DFT results

Task: estimate the HSE result for VAl3C2P2 [#164].
Answer: volume 11.8 Å³ per atom

Q: What does PET-OMat-S+D3(BJ) (machine-learned potential) give for ordered Ag2Si0.5Ge0.5S3 [#8] (at 6 GPa)?
A: The volume is 18.7 Å³ per atom.